According to rev-vdW-DF2, the band of the skeletal bend at CH bonded to two C (mixed with the C-C stretch of CH bonded to two C; skeletal bend at C bonded to two C and Si; the highest in wavenumber of 3 such; one mode per cell) at the reacting site after the step O-H* + SiPh(OMe)3 → O-SiPh(OMe)2* + MeOH on amorphous SiO2 with 4.1 OH per nm² (1.5 nm² cell) (remark: such values missed their lab check in r2SCAN+rVV10; one small patch, and a learned potential made the glass; the product may have lower forms) has a harmonic vibrational wavenumber ν̃ of 989 cm-1.